Simulation summary

| Compound | Space group | System | Functional | Remark | Result |
|---|---|---|---|---|---|
| LuLaO2S | P3m1, trigonal | (0001)-plane biaxial strain: +1.5%, cell clamped out of plane | GGA-PBE | without LO-TO splitting | ω_max(Γ) 674 1/cm |
| NiNa2Cl4 | I41/amd, tetragonal | spin-polarized, FM | GGA-PBE | - | maximum atom-resolved spin moment 1.458 Bohr magnetons |
| Ge2Bi2Te5 | Cm, monoclinic | - | HSE06@PBE | doubtful: the k-points may have missed a band edge, or a crossing of bands | calculated lowest direct band-gap energy E_dir 0.522 eV |
| Zn3HgS2Se2 | Cm | - | DFT-LDA | - | hole effective mass (harmonic mean over directions) 0.206 mₑ |
| ordered GaP0.5As0.5 | P3m1, trigonal | (0001) in-plane biaxial strain of +4.5% | r2SCAN meta-GGA | - | elastic strain energy 45.41 meV per atom; average in-plane stress (tensile positive) 7.033 GPa |
| CsTiCl3 | P63/mmc | -0.5% biaxial strain in the (0001) plane | GGA-PBE | doubtful: the k-mesh, or the interpolation on it, may be too coarse | maximum atom-resolved spin moment 0.895 Bohr magnetons |
| BaCa3O4 | C2/m | - | GGA-PBEsol | - | calculated lowest direct band-gap energy E_dir 3.004 eV |
| cubic Cs3Sb | Fm-3m | +2.4% biaxial strain in the (110) plane, other dimensions held | PBE+D3(BJ) | - | elastic strain energy 4.613 meV per atom; average in-plane stress (tensile positive) 0.587 GPa |